DFT results

CoMnO4 (Pmc21) (at 600 K) was studied in r²SCAN+U+rVV10, where its lattice contribution to the thermal conductivity equals 46 W/(m·K), its lattice contribution to thermal conductivity in the isotopically pure limit equals 46 W/(m·K), its lattice thermal conductivity κ_L for 100 nm grains equals 32 W/(m·K), its phonon thermal diffusivity equals 13 mm²/s, its C_V/V equals 3.67 MJ/(m³ K) and its anharmonic phonon linewidth as a percentage of phonon frequency (weighted by heat capacity) equals 0.79.